compound, system, functional, ground-state Bader charge of Ru [e], "final-state Bader charge of Ru, including the core-hole charge [e]"
bare Ru(0001) slab, "surface Ru atom (bonded to 9 Ru, and to O of the adsorbate; level with the adsorbate-free surface's top heavy atom) beside intact adsorbed MeOH, surface coverage 0.99 nm⁻²", r²SCAN on r²SCAN+rVV10 geometries, 0.11, -0.17